Computed values

uncovered (110) face of molybdenum, surface Mo atom (bonded to 10 Mo, and to 2 C and W of the adsorbate; level with the adsorbate-free surface's top heavy atom) beside the adsorbed product of the step W(CO)5* → W(CO)4* + CO* (earlier: W(CO)6 dissociates at its bond to CO), 0.89 nm⁻² coverage | RPBE ΔSCF on r2SCAN+rVV10 geometries (remark: its lab check passed, but had no case like this; the product may have lower forms) | molybdenum 3d5/2 electron binding energy below the Fermi level after calibration against a single experimental peak 227.69 eV | ΔBE(Mo 3d5/2) vs. the substrate peak -0.21 eV
(-111)-oriented monoclinic HfO2 after surface hydroxylation (2.3 × 10¹⁴ terminal and 2.3 × 10¹⁴ bridging OH groups/cm²), Mo atom (in ClMoO2; bonded to 2 O and Cl, and to 2 O of the surface) of the adsorbed product of the step O-H* + MoO2Cl2 → O-MoO2Cl* + HCl, 0.76 nm⁻² coverage | r2SCAN ΔSCF on r2SCAN+rVV10 geometries (remark: its lab check passed, but had no case like this; its calibration, in a metal, may not carry over; the product may have lower forms; less sure, as electrons probably drifted into a level that the hole pulls down; functionals disagree widely; less sure for a transition metal in a compound) | binding energy E_b of the molybdenum 3d5/2 level with respect to the vacuum level of the surface without adsorbates (calibrated to one measured line) 237.81 eV
clean AlN(10-10) surface, Mo atom (in ClMoO2; bonded to 2 O and Cl, and to 2 N of the surface) of reacted MoO2Cl2 (split into ClMoO2 (on Al and N) and Cl (on Al)), 1.08 nm⁻² coverage | HSE06 ΔSCF on r2SCAN+rVV10 geometries (remark: its lab check passed, but had no case like this; its calibration, in a metal, may not carry over; other products may be lower; less sure, as electrons probably drifted into a level that the hole pulls down; functionals disagree widely; less sure for a transition metal in a compound) | binding energy E_b of the molybdenum 3d5/2 level with respect to the vacuum level of the surface without adsorbates (calibrated to one measured line) 237.00 eV
bare, unpassivated (101) surface of the anatase polymorph of TiO2, Mo atom (in MoO2; bonded to 2 O, and to 2 O of the surface) of the adsorbed product of the step MoO2Cl* → MoO2* + Cl* (earlier: MoO2Cl2 dissociates at its bond to Cl), 0.86 nm⁻² coverage | PBEsol ΔSCF on r2SCAN+rVV10 geometries (remark: its lab check passed, but had no case like this; its calibration, in a metal, may not carry over; the product may have lower forms; functionals disagree widely; less sure for a transition metal in a compound) | binding energy E_b of the molybdenum 3d5/2 level with respect to the vacuum level of the surface without adsorbates (calibrated to one measured line) 237.02 eV
uncovered (0001) face of cobalt, Mo atom (in F5Mo; bonded to 5 F, and to Co of the surface) of the adsorbed product of the step MoF6 → MoF5* + F*, 1.19 nm⁻² coverage | PBEsol ΔSCF on r2SCAN+rVV10 geometries (remark: its lab check passed, but had no case like this; its calibration, in a metal, may not carry over; the product may have lower forms; about the mean of a spin-split line; less sure for a transition metal in a compound) | molybdenum 3d5/2 electron binding energy below the Fermi level after calibration against a single experimental peak 229.41 eV
gaseous bis(benzene)molybdenum (Mo(C6H6)2), Mo atom (bonded to 12 C), isolated gas-phase molecule | HSE06 ΔSCF on r2SCAN+rVV10 geometries (remark: its lab check passed, but lacked some of these elements; its calibration, in a metal, may not carry over; less sure for a transition metal in a compound) | Mo 3d5/2 XPS binding energy on the vacuum scale with single-line experimental calibration 232.52 eV
pristine (001) facet of β-phase Mo2N, surface Mo atom (bonded to 2 N; 0.4 Å below the surface's top heavy atom; one of 8 alike) | r2SCAN ΔSCF on r2SCAN+rVV10 geometries (remark: its lab check passed, but had no case like this; its calibration, in a metal, may not carry over) | molybdenum 3d5/2 electron binding energy below the Fermi level after calibration against a single experimental peak 228.13 eV
silicon (100) surface in the 2×1 reconstruction with one chlorine atom bonded to each dimer atom, Mo atom (in Cl2MoO2; bonded to 2 O and 2 Cl, and to Cl of the surface) of reacted MoO2Cl2 (turned into Cl3MoO2 (with Cl from the slab, on Si)), 0.85 nm⁻² coverage | r2SCAN ΔSCF on r2SCAN+rVV10 geometries (remark: its lab check passed, but had no case like this; its calibration, in a metal, may not carry over; other products may be lower; less sure, as electrons probably drifted into a level that the hole pulls down; functionals disagree widely; less sure for a transition metal in a compound) | binding energy E_b of the molybdenum 3d5/2 level with respect to the vacuum level of the surface without adsorbates (calibrated to one measured line) 236.95 eV
amorphous Al2O3 between Mo(110) electrodes with 6.2 more O per nm², Mo atom (bonded to 3 O at 2.21 to 2.30 Å and 7 Mo at 2.60 to 3.25 Å; in the electrode's outer plane) in a stack | r2SCAN ΔSCF (remark: atoms' shifts narrowly missed their lab check; one small model of the interface; the stack has a lower, rebuilt form) | Mo 3d5/2 CEBE (zero at E_F, scale calibrated to one measured line) 228.30 eV | Mo 3d BE shift vs. the electrode-interior average 0.23 eV
α-cristobalite SiO2(101) slab with single (Q3) silanols at a coverage of 4.9 nm⁻², Mo atom (in C8H18MoN2; bonded to 2 N, and to O of the surface) of the adsorbed product of the step O-Mo(NtBu)2(NMe2)* + H → O-Mo(NtBu)2* + HNMe2 (earlier: Mo(NtBu)2(NMe2)2 binds at O-H and loses NMe2 as HNMe2), 0.61 nm⁻² coverage | r2SCAN ΔSCF on r2SCAN+rVV10 geometries (remark: its lab check passed, but had no case like this; its calibration, in a metal, may not carry over; the product may have lower forms; about the mean of a spin-split line; less sure for a transition metal in a compound) | binding energy E_b of the molybdenum 3d5/2 level with respect to the vacuum level of the surface without adsorbates (calibrated to one measured line) 235.72 eV
Ir(111), with a quarter layer of O in fcc hollows (2×2), Mo atom (bonded to 6 F, and to O of the surface) of intact adsorbed MoF6, coverage 0.98 per nm² | PBEsol ΔSCF on r2SCAN+rVV10 geometries (remark: its lab check passed, but had no case like this; partly dissociated, with a bond stretched by over 18%; its calibration, in a metal, may not carry over; a bond of the surface opens; less sure for a transition metal in a compound) | molybdenum 3d5/2 electron binding energy below the Fermi level after calibration against a single experimental peak 231.38 eV
uncovered (111) face of rhodium, Mo atom (bonded to 6 F, and to Rh of the surface) of intact adsorbed MoF6, 1.01 nm⁻² coverage | r2SCAN ΔSCF on r2SCAN+rVV10 geometries (remark: its lab check passed, but had no case like this; its calibration, in a metal, may not carry over; less sure for a transition metal in a compound) | molybdenum 3d5/2 electron binding energy below the Fermi level after calibration against a single experimental peak 230.87 eV
hydroxylated rutile SnO2(110), with 4.7 terminal OH and 4.7 bridging OH per nm², Mo atom (in ClMoO2; bonded to 2 O and Cl, and to O of the surface) of the adsorbed product of the step O-H* + MoO2Cl2 → O-MoO2Cl* + HCl, coverage 0.78 per nm² | PBEsol ΔSCF on r2SCAN+rVV10 geometries (remark: its lab check passed, but had no case like this; its calibration, in a metal, may not carry over; the product may have lower forms; less sure, as electrons probably drifted into a level that the hole pulls down; functionals disagree widely; less sure for a transition metal in a compound) | binding energy E_b of the molybdenum 3d5/2 level with respect to the vacuum level of the surface without adsorbates (calibrated to one measured line) 236.97 eV
bare W(110), Mo atom (bonded to 6 F) of intact adsorbed MoF6, coverage 0.88 per nm² | PBEsol ΔSCF on r2SCAN+rVV10 geometries (remark: its lab check passed, but had no case like this; partly dissociated, with a bond stretched by over 18%; its calibration, in a metal, may not carry over; at best metastable, as a reacted form is lower; about the mean of a spin-split line; less sure for a transition metal in a compound) | molybdenum 3d5/2 electron binding energy below the Fermi level after calibration against a single experimental peak 229.72 eV